Computed values

| compound | symmetry | system | functional | remark | result | observed |
|---|---|---|---|---|---|---|
| cubic Cd1 Se1 | Fm-3m | - | WC+SOC | - | mean Fermi velocity ⟨v_F⟩ 4.251 10⁵ m/s | - |
| Ti2SiGe | C2/m | +2% biaxial strain in the (001) plane, other dimensions held | revPBE | doubtful | mean Fermi velocity ⟨v_F⟩ 3.610 10⁵ m/s | - |
| cubic Ru2 Ta1 Ti1 | Fm-3m | on the lattice of TiTaMo2 | PBE | - | mean Fermi velocity ⟨v_F⟩ 3.045 10⁵ m/s; direction-averaged Drude plasma frequency 4.508 eV; direction-averaged ρλ 10.16 10⁻¹⁶ Ω m² | - |
| rhombohedral In2 P1 Sb1 | R-3m | - | LDA | doubtful | mean Fermi velocity ⟨v_F⟩ 10.48 10⁵ m/s | - |
| α-MnTe | - | -2% biaxial strain in the (0001) plane | PBEsol | - | mean Fermi velocity ⟨v_F⟩ 3.297 10⁵ m/s; maximum local spin moment 3.971 μB | unstrained MnTe (NiAs type, P63/mmc): ordered moment = 5 μB (for Mn) |
| TiMoN2 | P-3m1 | at 15 GPa | PW91 | doubtful | mean Fermi velocity ⟨v_F⟩ 3.482 10⁵ m/s | - |
| Ag | Im-3m | - | PBEsol | - | mean Fermi velocity ⟨v_F⟩ 13.91 10⁵ m/s; elastic constant C11 111.9 GPa; elastic constant C12 119.6 GPa; elastic constant C44 75.25 GPa | - |
| AgNiAl2 | P-6m2 | - | PBE | - | mean Fermi velocity ⟨v_F⟩ 7.149 10⁵ m/s; direction-averaged Drude plasma frequency 6.247 eV; free-carrier plasma energy in the ab plane 5.625 eV; bare c-axis plasma frequency ω_p,c 7.335 eV; direction-averaged ρλ 10.32 10⁻¹⁶ Ω m²; basal-plane ρλ 10.57 10⁻¹⁶ Ω m² | - |
| YNb | Pm-3m | - | PBEsol | - | mean Fermi velocity ⟨v_F⟩ 3.650 10⁵ m/s; structural energy difference relative to the P-6m2 form 101.4 meV per atom | - |
| tetragonal C1 N1 Nb1 W1 | P4/mmm | - | PBE | doubtful | mean Fermi velocity ⟨v_F⟩ 6.076 10⁵ m/s | - |
| hexagonal N1 Zr1 | P6_3/mmc | -0.75% uniaxial strain along [11-20] | LDA | doubtful | mean Fermi velocity ⟨v_F⟩ 4.804 10⁵ m/s | - |
| AuCu3-type ScIn3 | - | - | PBE+SOC | doubtful | mean Fermi velocity ⟨v_F⟩ 5.621 10⁵ m/s | - |
| dhcp Al | P6_3/mmc | started as P63/mmc | LDA | doubtful | mean Fermi velocity ⟨v_F⟩ 13.04 10⁵ m/s | - |
| cubic Ag1 Li1 | Pm-3m | on the lattice of MgAg | AM05 | doubtful | mean Fermi velocity ⟨v_F⟩ 9.173 10⁵ m/s | - |
| AgCuSn2 | P3m1 | - | r2SCAN | doubtful | mean Fermi velocity ⟨v_F⟩ 9.659 10⁵ m/s | - |
| CsCl-type PdCu | - | - | r2SCAN | - | mean Fermi velocity ⟨v_F⟩ 4.177 10⁵ m/s | - |